## SSn (#131), on the lattice of PtS
PBE results
remark: doubtful
Fermi velocity averaged over the Fermi surface: 5.344 10⁵ m/s

## L12 Ni3Si, at 3 GPa
r2SCAN results
Fermi velocity averaged over the Fermi surface: 1.729 10⁵ m/s
direction-averaged ωp: 1.992 eV
(ρλ)_avg over directions: 22.53 10⁻¹⁶ Ω m²

## 4H-Ag (#194), started as P63/mmc
PBE+SOC results
remark: doubtful
Fermi velocity averaged over the Fermi surface: 13.70 10⁵ m/s

## TaNbP2 (P4/mmm)
LDA results
remark: doubtful
Fermi velocity averaged over the Fermi surface: 6.207 10⁵ m/s